{"formula": "hexagonal CdS", "case": "Sn-for-S substitution", "xc": "HSE", "remark": "this charge state isn't settled", "distance from the Sn atom to its nearest neighbour, S (charge +4) [Å]": 2.62, "displacement of the Sn atom from the lattice site (charge +4) [Å]": 1.81, "distance from the Sn atom to its nearest neighbour, S (charge +2) [Å]": 2.53, "displacement of the Sn atom from the lattice site (charge +2) [Å]": 2.17, "distance from the Sn atom to its nearest neighbour, Cd (charge +1) [Å]": 2.91, "displacement of the Sn atom from the lattice site (charge +1) [Å]": 0.04}
{"formula": "CdI2-type HfS2", "case": "Sn-for-S substitution", "xc": "DD-RSH-CAM", "distance from the Sn atom to its nearest neighbour, S (charge +4) [Å]": 2.57, "displacement of the Sn atom from the lattice site (charge +4) [Å]": 1.38, "distance from the Sn atom to its nearest neighbour, S (charge +2) [Å]": 2.63, "displacement of the Sn atom from the lattice site (charge +2) [Å]": 1.00, "distance from the Sn atom to its nearest neighbour, Hf (charge 0) [Å]": 3.00, "displacement of the Sn atom from the lattice site (charge 0) [Å]": 0.64}